Q: What does DFT-HSE06 give for Co2SeS in P2?
A: The calculated electronic band gap is 1.0 eV.

Q: What does DFT-HSE06 give for C20H28NiS6 in P-1?
A: The calculated electronic band gap is 0.8 eV.

Task: estimate the DFT-HSE06 result for C2H7N3O3 in Pna21.
Answer: calculated electronic band gap 4.0 eV

Q: What does DFT-HSE06 give for K4Pa3UO12 in #229?
A: The calculated electronic band gap is 4.0 eV.

Q: What does DFT-HSE06 give for NaAgCl5 in #15?
A: The calculated electronic band gap is 0.0 eV.

Task: estimate the DFT-HSE06 result for CdVO3 in #62.
Answer: calculated electronic band gap 2.8 eV

Task: estimate the DFT-HSE06 result for Fr2PtSb in Amm2.
Answer: calculated electronic band gap 0.0 eV

Task: estimate the r²SCAN+rVV10 result for Ta6O13(TeO3)2 in P63/m.
Answer: calculated electronic band gap 3.5 eV

Q: What does DFT-r2SCAN give for Y3RuAl3Si2 in P-62m?
A: The calculated electronic band gap is 0.0 eV.

Task: estimate the DFT-HSE06 result for ordered Rb0.8K0.2H in #71.
Answer: calculated electronic band gap 4.0 eV

Q: What does DFT-HSE06 give for Rb4SrCd3F12 in #229?
A: The calculated electronic band gap is 5.8 eV.

Q: What does DFT-r2SCAN give for SrBO2(OH) in #14?
A: The calculated electronic band gap is 5.1 eV.

Q: What does DFT-HSE06 give for Li2SrCrN3 in #61?
A: The calculated electronic band gap is 2.3 eV.

Task: estimate the DFT-HSE06 result for IrV3Te8 in #12.
Answer: calculated electronic band gap 0.0 eV

Q: What does DFT-HSE06 give for NaUO3 in Pnma?
A: The calculated electronic band gap is 3.8 eV.

Task: estimate the DFT-HSE06 result for barium bisulfide in #62.
Answer: calculated electronic band gap 4.5 eV

Task: estimate the DFT-HSE06 result for iodide sodalite (Na4Al3Si3O12I).
Answer: calculated electronic band gap 5.5 eV

Task: estimate the DFT-r2SCAN result for LaNiRuP2 in #119.
Answer: calculated electronic band gap 0.0 eV

Q: What does DFT-HSE06 give for CuMnS2 in R3m?
A: The calculated electronic band gap is 0.0 eV.

Q: What does r²SCAN+rVV10 give for C9H3Cl4NO2 in #19?
A: The calculated electronic band gap is 2.6 eV.

Q: What does DFT-r2SCAN give for Ti2NbAlC in #123?
A: The calculated electronic band gap is 0.0 eV.

Task: estimate the DFT-HSE06 result for Ba9As4S15 in #160.
Answer: calculated electronic band gap 2.8 eV

Task: estimate the DFT-HSE06 result for Ba2LaTi2O7 in I4/mmm.
Answer: calculated electronic band gap 0.0 eV

Task: estimate the DFT-r2SCAN result for Ca2MgCu3 in #166.
Answer: calculated electronic band gap 0.0 eV